Calculated properties

formula & symmetry & system & functional & remark & ΔE_f [eV] \\
\hline
TaZr₅Si₄ & P4/m & neutral Si interstitial (Siᵢ), 30-atom cell, chemical potentials of the pure elements & HSE06 hybrid DFT & doubtful: it includes the strain energy of another functional's geometry & 0.4 \\
ordered PtSe₁.₄Te₀.₆ & P3m1 & neutral missing Pt atom (VPt) (site 1 of 5), 45-atom cell, chemical potentials of the pure elements & BEEF-vdW & doubtful: it includes the strain energy of another functional's geometry & 1.5 \\
Sn₃AgPd₁₂ & P4/mmm & neutral B in an interstitial position (Bᵢ), 32-atom cell, chemical potentials of the pure elements & HSE06 hybrid DFT & doubtful: it includes the strain energy of another functional's geometry & -0.8 \\
AlZn₂Rh₄Ti & P4/mmm & neutral missing Ti atom (VTi), 32-atom cell, chemical potentials of the pure elements & r2SCAN meta-GGA & - & 4.5 \\
YInAl2N4 & I-4 & neutral O interstitial, 40-atom cell, from the pure elements & DFT (PBEsol) & - & -0.3 \\
NbZr₂Hf₂S₁₀ & P3̄m1 & neutral Nb interstitial (Nbᵢ), 45-atom cell, chemical potentials of the pure elements & r2SCAN+D3(BJ) & - & 0.2 \\
Ce4Rh12Si & Im-3m & neutral Rh vacancy (12-fold site), 34-atom cell, from the pure elements & PET-OMat-S (machine-learned potential) & - & 1.2 \\
MnFeNi14 & P4/mmm & neutral Ni vacancy (site 3 of 5), 32-atom cell, from the pure elements & DFT (PBEsol) & - & 1.9 \\
ordered In₀.₄Ga₀.₆P & I4̄m2 & neutral missing In atom (VIn), 30-atom cell, chemical potentials of the pure elements & r2SCAN meta-GGA & - & 4.4 \\
Cu₃Mg₂Ge & R3̄m & neutral missing Ge atom (VGe), 24-atom cell, chemical potentials of the pure elements & DFT (PBEsol) & - & 1.6 \\
ordered Sr₀.₂₅Ca₀.₇₅Zn₂ & Cm & neutral missing Zn atom (VZn) (site 2 of 4), 36-atom cell, chemical potentials of the pure elements & r2SCAN+SOC & doubtful: it includes the strain energy of another functional's geometry & 1.2 \\
Zr₄C₃P & R3̄m & neutral missing Zr atom (VZr) (3-fold site), 32-atom cell, chemical potentials of the pure elements & HSE06 hybrid DFT & doubtful: it includes the strain energy of another functional's geometry & 7.4 \\
SnGeSi₄N₈ & I4̄ & neutral Ge interstitial (Geᵢ), 28-atom cell, chemical potentials of the pure elements & DFT-LDA & doubtful: it includes the strain energy of another functional's geometry & 6.4 \\
ordered PuSe₀.₂₅S₀.₇₅ & Pm3̄m & neutral missing Pu atom (VPu) (next to 6 S), 32-atom cell, chemical potentials of the pure elements & DFT-LDA & doubtful: it includes the strain energy of another functional's geometry & 2.7 \\
Ga₃InSc₄N₈ & P3m1 & neutral missing N atom (VN) (site 8 of 8), 48-atom cell, chemical potentials of the pure elements & r2SCAN+rVV10 & - & 3.6 \\
In₂Pd & I4/mcm & neutral N in an interstitial position (Nᵢ), 24-atom supercell, In-rich conditions & optB88-vdW & doubtful: it includes the strain energy of another functional's geometry & 1.0 \\
SnAlTi₂ & P4/mmm & neutral Al interstitial (Alᵢ), 32-atom cell, chemical potentials of the pure elements & r2SCAN+rVV10 & - & 3.5 \\
strontium metatantalate & P4/mmm & neutral Sr interstitial (Srᵢ), 36-atom cell, chemical potentials of the pure elements & HSE06 hybrid DFT & doubtful: it includes the strain energy of another functional's geometry & -2.0 \\
AuK₃Se₂ & R3̄c & neutral Se interstitial (Seᵢ), 24-atom cell, chemical potentials of the pure elements & DFT (PBEsol) & - & 0.5 \\
Ca5Mg & P4/mmm & neutral Ca vacancy (site 3 of 3), 24-atom cell, Ca-rich & r2SCAN meta-GGA & - & 1.3 \\
ZnNbTi₂ & P4/mmm & neutral missing Ti atom (VTi), 32-atom cell, chemical potentials of the pure elements & HSE06 hybrid DFT & doubtful: it includes the strain energy of another functional's geometry & 2.4 \\
ilmenite cadmium metastannate & R3̄ & neutral C in an interstitial position (Cᵢ), 40-atom cell, chemical potentials of the pure elements & DFT (PBEsol) & - & 5.1 \\
ZrScMg & P4/nmm & neutral Sc-on-Zr antisite defect (ScZr), 24-atom cell, chemical potentials of the pure elements & SevenNet-0 (machine-learned potential) & - & 0.0 \\
AuMoV₂ & P4/mmm & neutral vanadium-on-Au antisite defect, 32-atom cell, chemical potentials of the pure elements & PET-OMAD-S (machine-learned potential) & - & 0.1 \\